First-principles data

At the r2SCAN level, CaCu2O4 (I41/amd) shows an electron DOS mass mde of 4.9 mₑ, a conduction-band effective DOS at 300 K of 2.7e+20 per cm³, a spacing of the two lowest CBs of 0.00 eV, a hole effective mass of 3.2 mₑ, a m*_DOS,h of 2.9 mₑ and a valence band effective density of states Nv at 300 K of 1.3e+20 per cm³.
According to r2SCAN, Tl3U2VS6 (C2/m) has an average volume per atom of 25.5 Å³ per atom.
According to r2SCAN shifted to the HSE06 gap, Cs5ReO6 (C2/m) has a long-wavelength limit of the optical refractive index n∞ of 1.99, an optical dielectric constant of 3.96, a n(589 nm) of 2.07, a birefringence Δn at long wavelengths of 0.033, a birefringence at a wavelength of 589 nm of 0.041 and a reciprocal dispersive power of 16.
At the r2SCAN level, BiHfSbO6 (P-31c) shows a hole effective mass in the ab plane of 0.70 mₑ and a hole eff. mass (c direction) of 0.52 mₑ.
At the r2SCAN level, KCmW2O8 (C2/c) shows a m* of holes at 12° from the a-axis of 15 mₑ, a hole eff. mass (b direction) of 18 mₑ and a hole effective mass mh* at 12° from the (001) normal of 36 mₑ.
According to r2SCAN+U, Sr3Ga8Ti3O20 (P-1) has a B/G ratio of 2.16, a longitudinal sound velocity of 5.68 km/s, a S-wave velocity VS of 3.04 km/s, a vm of 3.40 km/s, a Debye temperature θD of 428 K and a κL,min of 1.2 W/m·K.
According to r2SCAN, CrIr (Pmma) has an elastic shear modulus of 141 GPa, a modulus of elasticity in tension of 353 GPa, a Poisson's ratio (μ) of 0.25, a calculated density of 15.1 g/cm3, a B of 233 GPa and a universal elastic anisotropy (AU) of 0.25.
At the r2SCAN + SOC level, Na2MgZrS4 (P2/m) shows an energy separation of the spin-split valence bands of 0.00 meV, a valence-band spin-splitting strength αv of 0.00 eV Å, a conduction band spin-splitting energy of 0.00 meV and a CB spin-splitting coefficient α of 0.00 eV Å.
At the r2SCAN level, PaP2O7 (P212121) shows a magnitude of ms(Pa) with SOC of 0.75 μ_B and a spin contribution to the total magnetic moment with SOC of 0.94 μB per formula unit.
At the r2SCAN level, Zn13In (Fm-3c) shows an average volume per atom of 15.9 Å³ per atom.
According to r2SCAN, TmFe4Ge2 (P42/mnm) (remark: 4f moments left out) has a fractional change in magnetic moment per fractional change in volume of 0.71 and a B of 124 GPa.
At the r2SCAN+U level, CuHgPu2O8 (P2/m) shows a magnetic moment per atom of 0.00 μB per atom.